Compound  Symmetry  System  Functional  Remark  Result
Zn2AlGa3Se8  R-3m  -  MACE-MPA-0+D3(BJ) (machine-learned potential)  -  shear sound speed (polycrystalline) 2.277 km/s; Θ<sub>D</sub> (elastic) 274.0 K
PtRh<sub>2</sub>Mg<sub>6</sub>  P-3m1  substitutional nickel on the rhodium site, 1 in 8  MS-PBEl  -  electronic density of states near the Fermi level (within about 0.4 eV) 0.340 states/eV per atom
ordered BaSe<sub>0.8</sub>Te<sub>0.2</sub>  Immm  -  r2SCAN meta-GGA  -  ΔH<sub>f</sub> -2.3 eV/atom
rock-salt HfN  -  substitutional cobalt on the hafnium site, 1 in 16  r2SCAN meta-GGA  doubtful: a missing or small moment may come from starting with too little spin, or none  ΔE<sub>sub</sub> 4.7 eV
BeAs<sub>2</sub>  C2/c  substitutional lead on the arsenic site (site 2 of 5), 1 in 16  DFT-LDA  doubtful: it includes the strain energy of another functional's geometry  ΔE<sub>sub</sub> 1.4 eV
InAgAu<sub>2</sub>Y<sub>3</sub>Mg<sub>2</sub>  Cm  substitutional copper on the gold site, 1 in 6  r2SCAN meta-GGA  -  ΔE<sub>sub</sub> 1.6 eV
In<sub>2</sub>Cs<sub>4</sub>SeCl<sub>9</sub>  I4/mmm  middle pair  HSE06 hybrid DFT  doubtful: the run may have ended in a false, metastable or unconverged electronic or spin state  calculated width of the largest electronic gap close to E<sub>F</sub> 2.500 eV; calculated HOMO-LUMO gap 0.244 eV
Zr<sub>4</sub>GeC<sub>2</sub>As  -  (11-20) film, about 8 Å thick  optB88-vdW  -  electronic density of states near the Fermi level (within about 0.2 eV) 0.411 states/eV per atom
Hf<sub>3</sub>Ge<sub>2</sub>  P4/mbm  substitutional manganese on the germanium site, 1 in 12  DFT (PBEsol)  -  electronic density of states near the Fermi level (within about 0.4 eV) 0.692 states/eV per atom; spin polarization near the Fermi level 1.58 %; maximum site-projected spin moment 1.263 μ_B
Al<sub>4</sub>RhIr(010) surface  C2/m  3.6 Å film  vdW-DF3-opt2  doubtful  electronic density of states near the Fermi level (within about 0.2 eV) 0.375 states/eV per atom
In2GaAl2As5  C2  (100) surface, 18.5 Å film  r2SCAN meta-GGA  -  ⟨d<sub>NN</sub>⟩ 2.502 Å; z<sub>max</sub> − z<sub>min</sub> of the slab's atomic positions 17.52 Å; shortest interatomic contact 2.400 Å
BiLaO<sub>4</sub>  -  (001) film, about 10 Å thick (on the ordered crystal's own axes), with S for the outermost O  r2SCAN meta-GGA  -  calculated band gap 0.7 eV
Cu<sub>4</sub>Pt<sub>2</sub>Co  P1  -  EAM (force field)  -  Hill shear modulus 50.42 GPa; Young's modulus (Voigt–Reuss–Hill average) 137.5 GPa; ω<sub>max</sub>(Γ) of the simulation cell 263.1 cm-1; ΔH<sub>mix</sub> relative to Pt<sub>3</sub>Cu<sub>4</sub> (R3) and Co<sub>3</sub>Cu<sub>4</sub> (R3) -20.34 meV per atom; ν<sub>H</sub> 0.364; longitudinal wave velocity of the polycrystalline aggregate 4.109 km/s
Au<sub>4</sub>Y<sub>3</sub>Si<sub>4</sub>  Immm  neutral antisite gold on the silicon sublattice (3-fold site), 33-atom cell  r2SCAN meta-GGA  -  average nearest-neighbor outward relaxation at the defect site 0.181 Å; largest atomic shift in the host crystal 0.222 Å
Sn3SiGe4  Pmm2  In substituting for Sn (next to 2 Ge and 2 Sn), 1 in 12  PET-OMat-S (machine-learned potential)  -  ΔE<sub>sub</sub> 0.1 eV
B5P2AsSb2  R3m  (11-20) surface, 6.9 Å film  r2SCAN meta-GGA  -  valence band maximum below the vacuum level 5.3 eV
Ta2NbSbO10  Pm  -  WC  doubtful: it includes the strain energy of another functional's geometry  ΔH<sub>f</sub> -2.3 eV/atom
ZrBrCl  P2<sub>1</sub>/m  sheet, 2 layers  r2SCAN+D3(BJ)-ATM  -  valence band maximum below the vacuum level 4.6 eV
Y5IrZn4  P4/mmm  neutral Ir-on-Zn antisite (14-fold site), 40-atom cell  vdW-DF2  -  electronic density of states near the Fermi level (within about 0.4 eV) 0.744 states/eV per atom
In3Al2P4As  C2  (100) surface, 18.2 Å film  DFT (PBEsol)  -  surface energy per unit area 1.3 J m⁻²
RuCoSrGe<sub>2</sub>(100) surface  I-4m2  6.2 Å film  r2SCAN meta-GGA  -  surface energy per unit area 1.6 J m⁻²
Sn<sub>4</sub>PdNi<sub>2</sub>  P1  -  DFT (PBEsol)  -  electronic density of states near the Fermi level (within about 0.4 eV) 0.424 states/eV per atom; ΔH<sub>mix</sub> relative to Ni<sub>3</sub>Sn<sub>4</sub> (C2/m) and Pd<sub>3</sub>Sn<sub>4</sub> (C2/m) 12.80 meV per atom
InSbS  C2/m  sheet, 4 layers  rVV10  -  conduction-band effective mass 0.18 m0
PtIrFeV  Pmmm  substitutional cobalt on the iron site, 1 in 8  DFT (PBEsol)  doubtful  ΔE<sub>sub</sub> 0.2 eV